crystal	space group	case	method	MLIP adsorption energy of H (MLIP-relaxed structure, no DFT relaxation) [eV]
Ba3WO6	P21/c	(010) surface	learned potential, on a structure that it relaxed and DFT didn't	0.61
PbMo6Se6S2	R-3	(10-11) surface	learned potential, on a structure that it relaxed and DFT didn't	0.12